| Compound | Case | Theory | Remark | Vertical (Franck–Condon) transition level from charge state -2 to -1, above EV of Ge [eV] | Relaxation energy after the vertical transition from charge -2 to -1 [eV] | Mass-weighted distortion ΔQ (-1/-2) [amu^½ Å] |
|---|---|---|---|---|---|---|
| near-interface Ge vacancy in pseudomorphic Ge on Si(001) | 2.2 Å on the Ge side of interface 1, site bonded to 4 Ge atoms | DFT-HSE06 | one site in one model; this method missed its lab check | 0.16 | 0.13 | 3.0 |